[PBEsol ΔSCF on r2SCAN geometries] zinc-blende SiGe in F-43m, Sn on Ge's site next to a vacancy of Si, an ordered alloy, charge -2, atom: Si with 3 Ge at 2.40 to 2.44 Å and 1 Sn at 2.74 Å, 2.3 Å from the defect (remark: such values missed their lab check; one k-point can split like atoms by about 0.3 eV; the frozen core may make Si's shifts 10 to 20% too large): core-level Si 2p binding-energy shift (relative to the perfect crystal) = -0.83 eV